We ran DD-r²SCANH with spin-orbit coupling on cubic cadmium telluride and found that its excess of the least direct gap over the band gap by DD-r2SCANH is 0.00 eV.
We ran r2SCAN on the (112) surface of Ta4GaB (P4/mcc) and found that its work function is 3.92 eV.
When an Ag₂HgGeSeS₃(001) slab (Cm, no. 8) is calculated with r²SCAN+rVV10, the surface energy is 0.42 J/m2.
When neutral Va_Ga in CaPd₃Ga₂ (P6/mmm, no. 191) is calculated with r2SCAN, the change of the net moment by a vacancy is 0.00 μB.
We ran r²SCAN+rVV10 on tetragonal germanium(IV) sulfide (I4̄2d, no. 122) and found that its formation energy is -0.40 eV/atom. In experiments on GeS2 (phase not stated), the formation enthalpy is -125.4 kJ/mol (298 K).
When srilankite ZrTi₂O₆ is calculated with HSE06, the calculated least direct gap is 4.87 eV and the calculated band gap with spin-orbit coupling is 4.85 eV.
We ran r2SCAN on HfMn6Si6 (P6/mmm) and found that its net magnetic moment is 0.00 μB/atom.
We ran HSE06 on CaTi₂SnO₆ (Pmn2₁, no. 31) and found that its calculated band gap is 2.17 eV.
When BiZrO₄ (P1̄, no. 2) (element: Bi) is calculated with r²SCAN, with a core hole, the mean Bi 4f7/2 binding energy with a core hole is 157.11 eV and the range of the Bi 4f7/2 binding energies over the sites is 0.16 eV.
We ran the study of a defect (r²SCAN, against HSE06's band edges) on Coᵢ in cubic strontium titanium oxide (Pm3̄m, no. 221) and found that its defect's formation energy in mid-gap, under the growth that favours it is 1.77 eV and its interstitial's formation energy in mid-gap, from its element is 1.77 eV.
We ran r²SCAN+rVV10 on Al₂GeS (I4̄2d, no. 122) and found that its elongation of the equilibrium shape is 1.1, its flatness of the equilibrium shape is 1, its share of the equilibrium shape on its main form of face is 45 %, its mean surface energy of the equilibrium shape is 0.95 J/m², its formation energy of a 5 nm particle is -0.336 eV per atom and its sphericity of the equilibrium shape is 0.95.
We ran rev-vdW-DF2 on NbTe3 (Cmcm) and found that its formation energy is -0.37 eV/atom.